When silicon-site beryllium complexed with silicon-site germanium in 4H-carborundum (4H polytype, charge -1, spin 1/2, on the hexagonal site of Si and the hexagonal site of Si, about C1 symmetry, nucleus: Si with 4 C at 1.86 to 1.90 Å, 1.86 Å from the atom with the most spin) is calculated with r²SCAN on HSE06 geometries (remark: the isotropic part lacks core polarization), the isotropic part of the ²⁹Si hyperfine tensor is 26.4 MHz and the ²⁹Si anisotropic HFCC A_aniso (A∥ = A_iso + 2A_aniso) is -1.30 MHz.
When an interstitial titanium atom in diamond cubic elemental silicon (Fd-3m) (charge 0, spin 1, about C3v symmetry, nucleus: Si with 4 Si at 2.33 to 2.36 Å, 4.8 Å from the atom with the most spin, mean of 3 alike) is calculated with PBEsol on HSE06 geometries (remark: the ground state is unsure; the isotropic part lacks core polarization), the isotropic part of the ²⁹Si hyperfine tensor is -12.5 MHz and the ²⁹Si anisotropic HFCC A_aniso (A∥ = A_iso + 2A_aniso) is -0.59 MHz.